[r²SCAN] Mg7(HPO4)4(PO4)2 (P-1): electron mass (at 6° from the normal to the ac plane) = 0.47 m_e, electron mass (at 6° from c) = 0.50 m_e, electron mass (at 18° from the normal to the bc plane) = 0.51 m_e
[r²SCAN] rhombohedral SnTa(PO4)3 (R3c): electron mass (in the ab plane) = 2.7 m_e, electron mass (along c) = 2.5 m_e
[r²SCAN] monoclinic SnOF2 (P2_1): electron mass (along b) = 0.33 m_e, electron mass (across that direction) = 0.38 m_e
[r²SCAN] Na2Sn(PO4)2 (P-3): electron mass (in the ab plane) = 0.61 m_e, electron mass (along c) = 0.72 m_e